[HSE] Cs3LiCuCl5 (Pnma, #62): computed direct band gap = 4.63 eV, computed E_g (with SOC) = 4.61 eV
[HSE] KLiCuPO4 (P21212, #18): computed direct band gap = 4.29 eV, theoretical density = 3.38 g cm⁻³, decomposition energy (negative if stable) = 88 meV/atom
[HSE] BaGa2Se4 (Cccm, #66): computed direct band gap = 2.95 eV
[HSE] B3S4Br (P3121): computed direct band gap = 3.96 eV, computed E_g (with SOC) = 3.96 eV